Calculations on Zr on C's site in 3C-SiC [F-43m] (charge +2, Zr relaxed off the site, like an interstitial beside a vacancy) with GGA-PBEsol (remark: from a small supercell, whose images affect the defect strongly) yield a d(Zr–C) for the 3 closest C neighboring Zr or its starting site of 2.19 Å, a Zr–C stretching force constant for the 3 nearest C atoms among the neighbors of Zr and of its initial site of 10.0 eV/Å², a d(Zr–Si) for the 3 closest Si neighboring Zr or its starting site of 2.36 Å, a Zr–Si stretching force constant for the 3 nearest Si atoms among the neighbors of Zr and of its initial site of 17.3 eV/Å², a Zr–Si distance (4th nearest Si among the neighbors of Zr and of its original site) of 2.98 Å and a k_stretch(Zr–Si) for the 4th closest Si to Zr among those adjacent to it or to its initial site of 1.9 eV/Å².